Computed values

* amorphous SiO2 with 4.1 OH per nm², etch step (*O)2SiF2 + H2O(g) + H2O(g) → (*O)SiF2(OH) + *OH + H2O(g) (H2O breaking the Si-O back bond, with a second H2O as the proton's relay; once the site has reacted with 1 HF), at the Si that starts bonded to F at 1.57, F at 1.58, O at 1.60 and O at 1.61 Å, whose 1.61 Å bond breaks, 1.45 nm² cell: transition-state theory on rev-vdW-DF2//r2SCAN+rVV10 (remark: r2SCAN+rVV10 missed its lab check on barriers; one patch of a glass that a learned potential made; one site of one small amorphous model; the surface is metastable, as it has a lower form) common logarithm of the rate coefficient in s⁻¹ for crossing the barrier from the adsorbed state at 25 °C -3.0, common logarithm of the rate coefficient in s⁻¹ for crossing the barrier from the adsorbed state at 250 °C 2.7, common logarithm of the rate coefficient in s⁻¹ for crossing the barrier from the adsorbed state at 600 °C 5.7
* Si(111) terminated with one H per outermost Si atom, etch step (*Si)3SiH + HF(g) + HF(g) → (*Si)3SiF + HF(g) + H2(g) (HF replacing H, with a second HF as the proton's relay), in-plane supercell area: 1.15 nm2: transition-state theory on rev-vdW-DF2//r2SCAN+rVV10 (remark: r2SCAN+rVV10 missed its lab check on barriers) log10 of the unimolecular rate constant in s⁻¹ at 25 °C, adsorbed state to transition state -6.5, log10 of the unimolecular rate constant in s⁻¹ at 250 °C, adsorbed state to transition state 1.0, log10 of the unimolecular rate constant in s⁻¹ at 600 °C, adsorbed state to transition state 4.9